DFT results

Q: What does DD-r²SCAN give for Al on Hf's site next to Ta on Hf's site in monoclinic HfO2 (P21/c) (in its lowest form at each charge) (remark: the pair may not be bound; the supercell may bias an open shell's anisotropy; not checked against measurements)?
A: The strain derivative of the defect formation energy, dE_f/dε, for biaxial tension in the (001) plane, q = -2, EF at the VBM is 127 meV/% and the dE^f/dε under [100] uniaxial tension, charge state -2, EF = EV is -94 meV/%.

Q: What does HSE06 hybrid DFT give for Sn on Si's site next to interstitial Cu in alpha-quartz SiO2 (P3221) (in its lowest form at each charge) (remark: the supercell may bias an open shell's anisotropy; not checked against measurements)?
A: The strain derivative of the defect formation energy, dE_f/dε, for biaxial tension in the (001) plane, q = +2, EF at the VBM is -73 meV/%, the strain derivative of the defect formation energy for uniaxial stress along [100] (tensile strain positive), charge state +2, EF at the VBM, minimum over defect orientations is -91 meV/% and the max ∂E_form/∂ε for [100] uniaxial stress, tension positive, maximum taken over orientations, charge state q = +2, εF = VBM is 9 meV/%.

Task: estimate the DD-r²SCAN result for Ga on Hf's site next to Ta on Hf's site in HfZrO4 (Pc) (an ordered alloy, in its lowest form at each charge) (remark: the supercell may bias an open shell's anisotropy; not checked against measurements).
Answer: strain derivative of the defect formation energy, dE_f/dε, for biaxial tension in the (001) plane, q = -1, EF at the VBM 36 meV/% and dE^f/dε under [100] uniaxial tension, charge state -1, EF = EV 13 meV/%

Q: What does HSE06 hybrid DFT give for scandium incorporated on the zirconium sublattice paired with tantalum incorporated on the zirconium sublattice in baddeleyite (zirconia) (ground-state configuration in each charge state) (remark: the supercell may bias an open shell's anisotropy; not checked against measurements)?
A: The strain derivative of the defect formation energy, dE_f/dε, for biaxial tension in the (001) plane, q = -1, EF at the VBM is 12 meV/% and the dE^f/dε under [100] uniaxial tension, charge state -1, EF = EV is -26 meV/%.